Crystal; System; Functional; Distance from Br to In (the 4 nearest In) [Å]
As1 In1; Br at the As position, charge +2; PBEsol; 2.97